DFT results

trigonal Al3CuRh2 (P3m1) / r2SCAN / mass density: 6.918 g/cm3 / average nearest-neighbor distance ⟨d_NN⟩: 2.518 Å / unit-cell edge length a: 2.793 Å / lattice constant c: 12.45 Å / average of the 12 shortest interatomic distances from the Rh site: 2.721 Å